Calculations on the antimony–oxygen complex (Sb_Si–O_i) in Si (charge +1, C1 but nearly Cs symmetry, local vibrational mode: the 2nd highest of 2, mostly of atoms other than the defect's O) with HSE06 at r2SCAN's lattice yield a harmonic mode frequency ω (64-site supercell, Brillouin zone sampled at one point) of 639 1/cm.
Calculations on the band of the bend of OH bonded to Si (mixed with the motion of the slab's own bonds; the 2nd highest in wavenumber of 3 such; one mode per cell) at the reacting site before the step Hf-O-H* + HfCl4 → Hf-O-HfCl3* + HCl (earlier: HfCl4 binds at O-H and loses Cl as HCl, then H2O replaces the grafted group's Cl with OH, releasing HCl (three times)) on α-cristobalite SiO2(101) surface with 4.9 single silanol groups per nm² (1.6 nm² cell) with rev-vdW-DF2 (remark: such values missed their lab check in r2SCAN+rVV10) yield a band position (harmonic approximation) of 977 1/cm.